Computed values

Calculations on a single Fe impurity in carbon-doped silicon oxide (SiCOH) with 25% CH2 bridging (charge +1 e, most stable site in each amorphous cell, cell-averaged) with DFT (r2SCAN) (remark: the glass is a bond-switching model) yield a Fe Bader charge of 0.83 e and a M_tot of 3 Bohr magnetons.